DFT results

[LAK with a full core hole on r2SCAN geometries] amorphous In-Ga-Zn oxide (In:Ga:Zn = 2:1:1), O atom (neighbours In at 2.04 Å (which has 6 O), Zn at 2.09 Å (5 O), In at 2.23 Å (6 O), In at 2.26 Å (7 O)), defect-free, quenched sample 8, 1 eV broadening, energy scale calibrated to ZnO's measured peak (remark: such values missed their lab check; a learned potential made the glass): O K-edge absorption threshold (taken at a cross-section of 0.25 Mb) = 531.34 eV, center of gravity of the O K-edge absorption from 528 to 548 eV = 538.57 eV, O K-edge XANES peak energy (peak 1 of 5) = 533.0 eV, energy of the 2nd of 5 maxima in the oxygen K-edge X-ray absorption spectrum = 534.9 eV, energy of the 3rd of 5 absorption maxima at the oxygen K edge = 537.2 eV, O K-edge XAS peak position (4th of 5 peaks) = 540.8 eV
[RPBE//rev-vdW-DF2] Al(iPr-amd)(CH3)2 adsorbed on Al/Cu-terminated θ-CuAl2(101), iPr-amd: N,N'-diisopropylacetamidinate (remark: the same calculation in rev-vdW-DF2 missed its lab check): adsorption energy, with more negative values meaning stronger binding = 1.00 eV, formation energy referenced to solid Al and gas-phase CH4, NH3 and H2 = 9.60 eV
[r2SCAN+rVV10] F-covered amorphous HfO2 (6.7 F atoms/nm²), etch step *HfF4 + HF(g) → *HfF4-F + H (on 1 O), where F is shared with Hf (HF splitting its H-F bond), seven-coordinate hafnium site, initial bond distances 1.96, 2.03, 2.03 Å to oxygen and 2.16, 2.18, 2.25, 2.43 Å to fluorine, 1.19 nm² cell (remark: not checked against measurements; a barrierless path may exist; a higher saddle may lie on the way; one patch of a glass that a learned potential made; one site of one small amorphous model; the saddle covers only a later part of the step; the surface is metastable, as it has a lower form): activation energy Ea, referenced to the adsorbed state = 0.31 eV, TS energy relative to separated reactants = -0.85 eV
[RPBE] H diffusion along the Ir(111)/O-terminated α-quartz SiO2(0001) coincidence interface, near-coincidence 13:4 cell, rotated through 13.9°, SiO2 layer under -0.4% and -0.4% in-plane strain (remark: the same calculation in r2SCAN missed its lab check; an idealized interface): energy of substitutional H above the most favourable H configuration there = 0.95 eV, excess energy of H on an interstitial site over the most favorable H configuration there = 0.00 eV